Computed values

DFT (PBE) gives the (0001) surface plane of akimotoite (magnesium metasilicate) (4.6 Å thick film) an electron affinity (EA) of 1.29 eV.